First-principles data

Q: What does PBEsol on r2SCAN+rVV10 geometries give for a Pca2_1 Hf$_{0.5}$Zr$_{0.5}$O$_2$(001) ferroelectric capacitor with Si-terminated CoSi$_2$(001) electrodes under short-circuit boundary conditions (8 cation planes thick, ordered alloy, fluorite-type CoSi2 strained to fit the film, abrupt single-domain model, polarization counted from cubic fluorite, with 1/2 O added and 1/2 H added for each outermost cation at its top interface, polarized toward the top interface) (remark: the same calculation in HSE06 missed its lab check; the electrode is strained by up to 5.1%; an electrode reconstructed; electrons in the film probably pin an interface's barrier)?
A: The φ$_{Bn}$ at the interface where P points from the electrode into the film is 1.16 eV, the conduction-band offset from the electrode Fermi level (P toward the interface) is 0.36 eV, the p-type SBH (polarization away from the interface) is 2.85 eV and the hole SBH at the interface on the head side of the polarization vector is 3.65 eV.

Task: estimate the HSE06 band edges on the r2SCAN+rVV10 line-up result for a short-circuited Ti(0001)/ZrO$_2$(001)/Ti(0001) capacitor with a polar Pca2_1 film (film thickness: 8 cation planes, electrodes: hcp Ti strained to the film, interfaces: abrupt, single domain, P reference: cubic fluorite) (remark: this method missed its lab check; the film became distorted at an interface).
Answer: conduction-band offset from the electrode Fermi level (P toward the interface) 0.85 eV

Q: What does r2SCAN+rVV10 give for a shorted capacitor of polar (Pca21) HfO2 (001) between Ti-ended TiN(111) electrodes (8 cation planes thick, rock-salt TiN strained to fit the film, abrupt single-domain model, polarization counted from cubic fluorite, with 1 O added for each outermost cation at its top interface, polarized toward the top interface) (remark: the same calculation in HSE06 missed its lab check)?
A: The φ$_{Bn}$ at the interface where P points from the electrode into the film is 1.11 eV, the conduction-band offset from the electrode Fermi level (P toward the interface) is 0.82 eV, the p-type SBH (polarization away from the interface) is 3.85 eV and the hole SBH at the interface on the head side of the polarization vector is 4.14 eV.

Q: What does PBEsol on r2SCAN+rVV10 geometries give for a parallel-plate capacitor of wurtzite-type Al$_{0.75}$Y$_{0.25}$N(0001) with both Ni(111) plates grounded (t$_{FE}$ = 8 cation layers, ordered alloy (minority-cation zigzag chains), Ni (fcc) strained to the FE, abrupt interfaces, single domain) (remark: the same calculation in HSE06 missed its lab check)?
A: The φ$_{Bn}$ at the interface where P points from the electrode into the film is 1.12 eV, the conduction-band offset from the electrode Fermi level (P toward the interface) is 1.50 eV, the p-type SBH (polarization away from the interface) is 1.60 eV and the hole SBH at the interface on the head side of the polarization vector is 1.22 eV.

Task: estimate the PBEsol on r2SCAN+rVV10 geometries result for a shorted capacitor with Ta-ended TaN(111) electrodes on both sides of monoclinic (P21/c) Hf$_{0.5}$Zr$_{0.5}$O$_2$ (001) (8 cation planes thick, ordered alloy, clamped to the polar phase's lattice, twofold axis a along the polar phase's long axis, rock-salt TaN strained to fit the film, abrupt single-domain model) (remark: the same calculation in HSE06 missed its lab check; a band edge may be pinned at the Fermi level).
Answer: electron injection barrier (average of top and bottom contacts) 0.28 eV and average p-type Schottky barrier height of the two interfaces 3.51 eV

Q: What does PBEsol on r2SCAN+rVV10 geometries give for a shorted capacitor of polar (Pca21) Hf0.5Zr0.5O2 (001) between Mo(110) electrodes (8 cation planes thick, ordered alloy, bcc Mo strained to fit the film, abrupt single-domain model, polarization counted from cubic fluorite, with Al in place of the metal of the electrode's first plane at its top interface, polarized toward the top interface) (remark: the same calculation in HSE06 missed its lab check)?
A: The φ$_{Bn}$ at the interface where P points from the electrode into the film is 1.22 eV, the conduction-band offset from the electrode Fermi level (P toward the interface) is 0.43 eV, the p-type SBH (polarization away from the interface) is 2.80 eV and the hole SBH at the interface on the head side of the polarization vector is 3.59 eV.

Task: estimate the PBEsol on r2SCAN+rVV10 geometries result for ferroelectric orthorhombic (Pca2_1) Hf$_{0.5}$Zr$_{0.5}$O$_2$(111) sandwiched between short-circuited Pt(111) electrodes (6 cation planes thick, ordered alloy, fcc Pt strained to fit the film, abrupt single-domain model, polarization counted from cubic fluorite, with 1/2 O removed for each outermost cation at its top interface, polarized away from the top interface) (remark: the same calculation in HSE06 missed its lab check).
Answer: φ$_{Bn}$ at the interface where P points from the electrode into the film 1.83 eV, conduction-band offset from the electrode Fermi level (P toward the interface) 2.04 eV, p-type SBH (polarization away from the interface) 2.20 eV and hole SBH at the interface on the head side of the polarization vector 1.99 eV

Task: estimate the PBEsol on r2SCAN+rVV10 geometries result for a short-circuited LaNiO$_3$(001)/HfO$_2$(001)/LaNiO$_3$(001) capacitor with a polar Pca2_1 film and NiO$_2$-terminated electrodes (8 cation planes, Pm-3m perovskite LaNiO$_3$ strained to fit the film, abrupt monodomain, fluorite (cubic) polarization reference) (remark: the same calculation in HSE06 missed its lab check; the electrode is strained by up to 6.6%; an electrode reconstructed; sensitive to spin; a band edge is near the Fermi level in r2SCAN+rVV10, so carriers may spill into the film).
Answer: φ$_{Bn}$ at the interface where P points from the electrode into the film 4.21 eV, conduction-band offset from the electrode Fermi level (P toward the interface) 4.19 eV, p-type SBH (polarization away from the interface) 0.15 eV and hole SBH at the interface on the head side of the polarization vector 0.18 eV

Task: estimate the r2SCAN+rVV10 result for the WN(0001)/w-Zn$_{0.67}$Mg$_{0.33}$O(0001)/WN(0001) junction in short circuit with W termination of both electrodes (8 cation monolayers, ordered supercell with zigzag chains of the less abundant cation, NiAs-type WN strained to match the film in-plane, single-domain) (remark: the same calculation in HSE06 missed its lab check; an interface reacted; carriers spilled into the film in r2SCAN+rVV10, so barriers and fields reflect a pinned band edge, not the interface).
Answer: φ$_{Bn}$ at the interface where P points from the electrode into the film -0.63 eV, conduction-band offset from the electrode Fermi level (P toward the interface) -0.75 eV, p-type SBH (polarization away from the interface) 2.77 eV and hole SBH at the interface on the head side of the polarization vector 2.89 eV

Task: estimate the RPBE on r2SCAN+rVV10 geometries result for a short-circuited Ru(0001)/ZrO$_2$(111)/Ru(0001) capacitor with a polar Pca2_1 film (6 cation planes thick, hcp Ru strained to fit the film, abrupt single-domain model, polarization counted from cubic fluorite, with 1/2 N added for each outermost cation at its top interface, polarized toward the top interface) (remark: the same calculation in HSE06 missed its lab check).
Answer: φ$_{Bn}$ at the interface where P points from the electrode into the film 1.50 eV, conduction-band offset from the electrode Fermi level (P toward the interface) 1.80 eV, p-type SBH (polarization away from the interface) 2.44 eV and hole SBH at the interface on the head side of the polarization vector 2.13 eV

Task: estimate the LDA on r2SCAN+rVV10 geometries result for a shorted capacitor of polar (Pca21) Hf0.5Zr0.5O2 (001) between Ti-ended TiN(111) electrodes (8 cation planes thick, ordered alloy, rock-salt TiN strained to fit the film, abrupt single-domain model, polarization counted from cubic fluorite, with 1/2 H added for each outermost cation at its top interface, polarized away from the top interface) (remark: the same calculation in HSE06 missed its lab check; the film became distorted at an interface).
Answer: φ$_{Bn}$ at the interface where P points from the electrode into the film 0.84 eV, conduction-band offset from the electrode Fermi level (P toward the interface) 0.32 eV, p-type SBH (polarization away from the interface) 3.12 eV and hole SBH at the interface on the head side of the polarization vector 3.64 eV

Q: What does TASK on r2SCAN+rVV10 geometries give for the short-circuited TiN(111)/Pca2_1-ZrO$_2$(001)/TiN(111) heterostructure with each electrode terminated by its Ti plane (8 cation planes thick, rock-salt TiN strained to fit the film, abrupt single-domain model, polarization counted from cubic fluorite, with 1 O removed for each outermost cation at its top interface, polarized toward the top interface) (remark: the same calculation in HSE06 missed its lab check; a band edge is near the Fermi level in r2SCAN+rVV10, so carriers may spill into the film; electrons in the film probably pin an interface's barrier; the film became distorted at an interface)?
A: The φ$_{Bn}$ at the interface where P points from the electrode into the film is 1.01 eV, the conduction-band offset from the electrode Fermi level (P toward the interface) is -0.01 eV, the p-type SBH (polarization away from the interface) is 4.12 eV and the hole SBH at the interface on the head side of the polarization vector is 5.14 eV.

Q: What does RPBE on r2SCAN+rVV10 geometries give for a shorted capacitor of wurtzite Al0.67Sc0.33N (0001) between Mo(110) electrodes (8 cation planes thick, ordered alloy with zigzag chains of the rarer cation, at -1% biaxial strain, bcc Mo strained to fit the film, abrupt single-domain model) (remark: the same calculation in HSE06 missed its lab check; the electrode is strained by up to 5.3%)?
A: The φ$_{Bn}$ at the interface where P points from the electrode into the film is 0.88 eV, the conduction-band offset from the electrode Fermi level (P toward the interface) is 0.80 eV, the p-type SBH (polarization away from the interface) is 2.10 eV and the hole SBH at the interface on the head side of the polarization vector is 2.18 eV.

Q: What does HSE06 band edges on the r2SCAN+rVV10 line-up give for a shorted capacitor of wurtzite Al0.67Sc0.33N (0001) between Pt(111) electrodes (8 cation planes thick, ordered alloy with zigzag chains of the rarer cation, fcc Pt strained to fit the film, single domain, with 1/3 O added for each outermost cation at its top interface, polarized toward the top interface) (remark: this method missed its lab check; an interface reacted)?
A: The φ$_{Bn}$ at the interface where P points from the electrode into the film is 2.00 eV, the conduction-band offset from the electrode Fermi level (P toward the interface) is 1.27 eV, the p-type SBH (polarization away from the interface) is 1.97 eV and the hole SBH at the interface on the head side of the polarization vector is 2.69 eV.

Task: estimate the LDA on r2SCAN+rVV10 geometries result for a short-circuited W(110)/HfO$_2$(001)/W(110) capacitor with a polar Pca2_1 film (8 cation planes thick, bcc W strained to fit the film, abrupt single-domain model, polarization counted from cubic fluorite, with 1/2 N added for each outermost cation at its top interface, polarized away from the top interface) (remark: the same calculation in HSE06 missed its lab check).
Answer: φ$_{Bn}$ at the interface where P points from the electrode into the film 1.60 eV, conduction-band offset from the electrode Fermi level (P toward the interface) 1.97 eV, p-type SBH (polarization away from the interface) 2.71 eV and hole SBH at the interface on the head side of the polarization vector 2.35 eV

Q: What does RPBE on r2SCAN+rVV10 geometries give for a shorted capacitor of wurtzite Ga0.67Sc0.33N (0001) between Ir(111) electrodes (8 cation planes thick, ordered alloy with zigzag chains of the rarer cation, fcc Ir strained to fit the film, abrupt single-domain model) (remark: the same calculation in HSE06 missed its lab check)?
A: The φ$_{Bn}$ at the interface where P points from the electrode into the film is 1.59 eV, the conduction-band offset from the electrode Fermi level (P toward the interface) is 2.06 eV, the p-type SBH (polarization away from the interface) is 1.60 eV and the hole SBH at the interface on the head side of the polarization vector is 1.13 eV.